crystal, system, method, remark, electronic energy of the pre-reaction complex with respect to the separated reactants [kJ mol⁻¹], electronic energy of the first transition state (Si-O bond formation) relative to the separated reactants [kJ mol⁻¹], relative electronic energy of the adduct intermediate (separated reactants set to zero) [kJ mol⁻¹], electronic energy of the second transition state (Si–O bond breaking) with respect to the isolated reactants [kJ mol⁻¹], product complex (PC) electronic energy relative to infinitely separated reactants [kJ mol⁻¹]
aqueous cleavage of the Si-O bond of Si(CH3)(OH)2-OH (a cluster model of a low-k organosilicate) by OH⁻, "3 further explicit waters, etchant at 1 mol/L, associative path", ωB97M-V/SMD//B3LYP-D4, this method missed its lab check, -78.7, -26.5, -47.7, -26.2, -78.4